Calculated properties

GW (G₀W₀@PBE) run on YScAlN3 (P3m1), +1.5% biaxial strain in the (0001) plane finished: computed band gap = 1.1 eV
PBE run on LiAgSO4 (P63), on the lattice of KLiSO4 finished: mean distance to the nearest neighbour = 1.691 Å, mean distance from the Ag site to its 9 nearest neighbours = 2.919 Å
PET-OMAD-S (machine-learned potential) run on VTiW2S8 (Cmm2) finished: volume = 18 Å³/atom
GLLB-SC run on GaInSe2 (P-6m2), +1.6% biaxial strain in the (0001) plane finished: electron effective mass = 0.12 m_e
PBEsol run on MgCaAsI (Pmm2) finished: volume = 36 Å³/atom
r²SCAN run on H2MnFeO4 (Pmc21) finished: density of states within about 0.4 eV of the Fermi level = 0.228 states/eV per atom, spin polarisation near the Fermi level = -100 %, largest spin moment on one atom = 3.991 μB
PBE run on PdAg2Br4 (P4/mmm) finished: electron effective mass = 0.65 m_e
PBE run on La2FeAlO6 (Fm-3m) (remark: not the ground state; doubtful) finished: magnetic moment = 0.1 μB/atom